Task: estimate the LAK + Boltzmann transport with a constant mean free path result for ScZn$_{12}$ (space group I4/mmm) (after r2SCAN structural relaxation) (remark: not checked against measurements).
Answer: orbital magnetoresistance with the field perpendicular to the current (three-axis average, field × mean free path = 100 T nm) 2.9 %, orbital magnetoresistance with the field perpendicular to the current (three-axis average, field × mean free path = 1000 T nm) 72 %, longitudinal orbital magnetoresistance Δρ/ρ at Bℓ = 100 T nm, averaged over three axes 1.8 % and longitudinal orbital magnetoresistance Δρ/ρ at Bℓ = 1000 T nm, averaged over three axes 32 %

Q: What does HSE06 on r2SCAN geometries give for an O atom (bonded to 1 In, 1 Ga and 1 Zn; 3.71 Å from the defect) at interstitial H (charge -1; as a hydroxyl; nearest metals Zn at 2.4 Å, Ga at 2.5 Å, In at 2.6 Å, In at 2.7 Å and Zn at 3.0 Å) in amorphous InGaZnO$_{4}$ generated with a cooling rate of 3 K/ps (remark: such values missed their lab check; a learned potential made the glass; it may ionize in a larger cell; metals trap two of the electrons, and in HSE06 such forms are almost never as stable as charge +1; includes a lasting rearrangement of the glass)?
A: The ¹⁷O NMR quadrupolar coupling parameter C_Q is 3.39 MHz.

Task: estimate the r2SCAN result for an O atom (bonded to 2 In and 1 Ga at 1.83 to 2.11 Å) in amorphous In-Ga-Zn oxide (In:Ga:Zn = 1:2:1) (defect-free, quenched sample 1) (remark: such values missed their lab check; a learned potential made the glass).
Answer: ¹⁷O NMR quadrupolar coupling parameter C_Q 6.31 MHz and η (EFG) 0.32

Q: What does transition-state theory on HSE06-D3(BJ)//r2SCAN+rVV10 give for the reaction MoOCl4* + H2 → MoHCl4(OH)* on amorphous Ta$_{2}$O$_{5}$ (4.7 OH/nm²) after dissociative adsorption of MoCl$_{5}$ to MoCl$_{4}$* and Cl* (one surface O transferred to Mo in the relaxed product) (1.27 nm² supercell, gas pressure 10 Pa) (remark: not checked against measurements; a higher saddle may lie on the way; one patch of a glass that a learned potential made; the precursor's own reaction is doubtful; the product can fall back, so it assumes a further step that takes 1 s; the reference surface relaxed to a lower form; the slab has a lower form; with estimated vibrations)?
A: The log10(net TOF / s⁻¹) at 150 °C, without competing reactions is -21.4, the log10(net TOF / s⁻¹) at 250 °C, without competing reactions is -19.5, the log10(net TOF / s⁻¹) at 350 °C, without competing reactions is -18.2 and the log10(net TOF / s⁻¹) at 450 °C, without competing reactions is -17.3.

Q: What does r2SCAN give for an O atom (bonded to 2 Ga and 1 Zn; 3.29 Å from the defect) at interstitial H (charge -1; as a hydroxyl; nearest metals Zn at 2.6 Å, Ga at 2.6 Å, In at 2.8 Å, Ga at 2.9 Å and Zn at 3.3 Å) in amorphous In-Ga-Zn-O (In:Ga:Zn = 3:2:1) (remark: such values missed their lab check; a learned potential made the glass; metals trap two of the electrons, and in HSE06 such forms are almost never as stable as charge +1; includes a lasting rearrangement of the glass)?
A: The ¹⁷O NMR quadrupolar coupling parameter C_Q is -4.27 MHz and the η (EFG) is 0.84.

Q: What does ωB97M-V/SMD//B3LYP-D4 give for the first intermediate in the aqueous cleavage of the Si-O bond of Si(OH)3-OAl(OH)2(H2O) (a cluster model of a silicate of Al) by water (3 further explicit waters, in pure water, associative path; at this point: adduct)?
A: The Wiberg bond order (WBO) of the silicon–oxygen bond to the leaving group is 0.50, the q$_{IAO}$(central Si) is 1.89 e and the IAO partial charge of the leaving oxygen atom is -0.87 e.

Q: What does ωB97M-V//ωB97X-D3(BJ) give for the gas-phase ion-pair formation e⁻ + TaO(OMe)3 → TaO(OMe)2⁺ + OCH3⁻ + e⁻ (remark: not checked against measurements)?
A: The reaction threshold energy from thermochemistry at 0 K is 10.75 eV.

Task: estimate the r2SCAN result for an H atom (neighbours Zn at 1.71 Å (which has 4 O); nearest O at 2.17 and 2.43 Å) with the most spin in its sphere at an O vacancy holding two H (charge +1; as two H on metals; the missing O was bonded to 2 In and 1 Ga; nearest metals Ga at 1.7 Å, In at 2.1 Å, Zn at 3.1 Å, In at 3.3 Å and Zn at 3.3 Å) in amorphous In-Ga-Zn oxide (In:Ga:Zn = 5:1:6) (remark: a learned potential made the glass; the structure isn't a minimum in HSE06; this form is never the stable one in HSE06).
Answer: ¹H isotropic hyperfine coupling constant 887 MHz, A$_{min}$(¹H) (hyperfine principal value of smallest magnitude) 883 MHz, ¹H hyperfine interaction along the principal axis of second-strongest coupling 887 MHz and principal ¹H hyperfine coupling constant of greatest magnitude 890 MHz

Task: estimate the PBEsol result for w-AlN:(Be,O) with Be substituting 8.33% of cations and O substituting 8.33% of anions (stress-free, Al$_{44}$Be$_{4}$N$_{44}$O$_{4}$ SQS supercell, one configuration).
Answer: longitudinal sound velocity v$_{33}$^D 10.81 km s⁻¹

Task: estimate the HSE06 on r2SCAN geometries result for an O atom (bonded to 2 In and 2 Zn at 1.94 to 2.31 Å) in In-Zn-O in the amorphous phase (In:Zn at. ratio 1:3) (quenched, defect-free, sample ID 3) (remark: such values missed their lab check; a learned potential made the glass).
Answer: ¹⁷O NMR quadrupolar coupling parameter C_Q 3.73 MHz

Q: What does r2SCAN on r2SCAN+rVV10 geometries give for a surface O atom (bonded to 2 Hf, and to Hf of the adsorbate; 0.6 Å below the adsorbate-free surface's top heavy atom; one of 2 alike) beside the adsorbed product of the step O-H* + Hf(NEtMe)4 → O-Hf(NEtMe)3* + HNEtMe on hydroxylated m-HfO$_{2}$(001) at a bridging OH coverage of 7.6 nm⁻² (surface coverage 0.95 nm⁻²) (remark: the product may have lower forms)?
A: The ground-state Bader charge of O is -1.32 e, the Bader charge on core-ionised O, counting the hole's positive charge is -0.80 e and the initial-state ΔBE(O 1s) range across like atoms (max − min) is 0.27 eV.

Q: What does rev-vdW-DF2 give for SiHCl$_{3}$_ads on ruthenium (0001) (remark: this method missed its lab check on binding energies; some starts fell apart, so it may be short-lived)?
A: The Gibbs free energy change on adsorption (harmonic) at 200 °C and 10 Pa is 0.65 eV, the Gibbs free energy change on adsorption (harmonic) at 300 °C and 10 Pa is 0.89 eV and the Gibbs free energy change on adsorption (harmonic) at 400 °C and 10 Pa is 1.13 eV.